Computed values

With DFT (r2SCAN), we obtain for K4PbF6 (R-3c) a bulk modulus B of 26 GPa.

With DFT (r2SCAN), we obtain for ZrNiRu2B (P4/mmm) an interband ε2 at 3 eV of 28 and an interband ε2 at 5 eV of 11.